[PBEsol] ZrIrP (space group P31m), Ru_Ir, site fraction 1/9: mean density of states in a window of roughly ±0.4 eV centred on E_F = 0.537 states/eV per atom
[r2SCAN] PbRu2TiO6 (space group R3), Bi_Pb, site fraction 1/4: mean density of states in a window of roughly ±0.4 eV centred on E_F = 0.392 states/eV per atom, spin polarisation of the electronic states near the Fermi level = -71.35 %, total spin magnetic moment of the cell = 7 μB, maximum site-projected spin moment = 0.727 μB
[HSE06] Mg2ZrIr3 (space group P2/m), Ti_Zr, site fraction 1/8: mean density of states in a window of roughly ±0.4 eV centred on E_F = 0.244 states/eV per atom
[PBEsol] L10 NiFe (space group P4/mmm), V substituting for Fe, 1 in 16 (remark: doubtful): mean density of states in a window of roughly ±0.4 eV centred on E_F = 0.804 states/eV per atom, spin polarisation of the electronic states near the Fermi level = -24.48 %, total spin magnetic moment of the cell = 45.52 μB, maximum site-projected spin moment = 2.619 μB
[r2SCAN] Ag2GaSnSe4 (space group I-4), Mn substituting for Ag (site 1 of 2), 1 in 10: mean density of states in a window of roughly ±0.4 eV centred on E_F = 0.213 states/eV per atom, spin polarisation of the electronic states near the Fermi level = 24.67 %, total spin magnetic moment of the cell = 3.022 μB, maximum site-projected spin moment = 4.271 μB
[r2SCAN] BaAuZn2Ga (space group Fmm2): mean density of states in a window of roughly ±0.4 eV centred on E_F = 0.466 states/eV per atom
[HSE06] MgFeIr2 (space group Fm-3m), neutral Ir_Mg, supercell of 32 atoms: mean density of states in a window of roughly ±0.4 eV centred on E_F = 0.258 states/eV per atom, spin polarisation of the electronic states near the Fermi level = 37.50 %, total spin magnetic moment of the cell = 35.07 μB, maximum site-projected spin moment = 3.720 μB
[PBEsol] Mn2Fe2Co (space group I4/mmm), Mg_Mn, site fraction 1/10: mean density of states in a window of roughly ±0.4 eV centred on E_F = 1.167 states/eV per atom, spin polarisation of the electronic states near the Fermi level = 14.83 %, total spin magnetic moment of the cell = 40.66 μB, maximum site-projected spin moment = 2.576 μB
[r2SCAN] MgLaPd2Ga (space group I-4m2), neutral Ga_La, supercell of 25 atoms: mean density of states in a window of roughly ±0.4 eV centred on E_F = 0.475 states/eV per atom
[PBEsol] Sc6As3SeS2 (space group C2/m): mean density of states in a window of roughly ±0.4 eV centred on E_F = 0.380 states/eV per atom
[HSE06] Rh3Pt (space group Pm-3m), Fe_Rh, site fraction 1/24 (remark: doubtful: the cells may be in different spin or electronic states, so their differences needn't come from the stated change): mean density of states in a window of roughly ±0.4 eV centred on E_F = 0.757 states/eV per atom, spin polarisation of the electronic states near the Fermi level = 3.28 %, total spin magnetic moment of the cell = 3.196 μB
[HSE06] La2Au3Cu (space group Pmm2), neutral Cu_Au (next to 3 Au), supercell of 24 atoms: mean density of states in a window of roughly ±0.4 eV centred on E_F = 0.568 states/eV per atom
[r2SCAN+SOC] Pt3Pd3Ge2Si (space group P-6), Ga_Si, doped with 25% gallium: mean density of states in a window of roughly ±0.4 eV centred on E_F = 0.250 states/eV per atom
[HSE06] Ba2ScZrO6 (space group Fm-3m), Ti_Zr, site fraction 1/4 (remark: doubtful): mean density of states in a window of roughly ±0.4 eV centred on E_F = 0.253 states/eV per atom
[OFR2] SrMg11Pt (space group C2/m), Ca substituting for Sr, 1 in 4: mean density of states in a window of roughly ±0.4 eV centred on E_F = 0.489 states/eV per atom
[GAM] Zr5Te6 (space group P-3m1), K_Zr (site 1 of 4), site fraction 1/15: mean density of states in a window of roughly ±0.4 eV centred on E_F = 0.696 states/eV per atom
[PBEsol] HfCoPtIn (space group R3m), neutral Hf_Co, supercell of 32 atoms: mean density of states in a window of roughly ±0.4 eV centred on E_F = 0.628 states/eV per atom, spin polarisation of the electronic states near the Fermi level = 2.60 %, total spin magnetic moment of the cell = 3.256 μB, maximum site-projected spin moment = 1.289 μB
[HSE06] Nb4AlC3 MAX phase, Sn_Al, doped with 12.5% tin: mean density of states in a window of roughly ±0.4 eV centred on E_F = 0.259 states/eV per atom
[HSE06] V7Ge (space group Pm-3), Sn_Ge, site fraction 1/4: mean density of states in a window of roughly ±0.4 eV centred on E_F = 0.684 states/eV per atom
[GFN1-xTB (tight binding)] 2H-niobium diselenide: mean density of states in a window of roughly ±0.4 eV centred on E_F = 1.133 states/eV per atom
[LDA] 1T-vanadium disulfide (space group P-3m1), F_S, doped with 25% fluorine: mean density of states in a window of roughly ±0.4 eV centred on E_F = 0.702 states/eV per atom, total spin magnetic moment of the cell = 0.001 μB, maximum site-projected spin moment = 0.001 μB, spin polarisation of the electronic states near the Fermi level = 46.84 %
[PBEsol] BaZn2Ga5 (space group Immm): mean density of states in a window of roughly ±0.4 eV centred on E_F = 0.275 states/eV per atom
[r2SCAN] PtNi2Al3 (space group P4/mmm), Pb_Al (14-fold site), site fraction 1/12: mean density of states in a window of roughly ±0.4 eV centred on E_F = 0.383 states/eV per atom
[r2SCAN+rVV10+SOC] Ga2Al4N5As (space group Cm), neutral N vacancy (site 3 of 5), 24-atom cell: mean density of states in a window of roughly ±0.4 eV centred on E_F = 0.126 states/eV per atom